## Sn2GeSi [Cm]
DFT (PBE) results
ΔE_mix vs. R3m Ge3Si and R3m Sn3Si: 7.849 meV per atom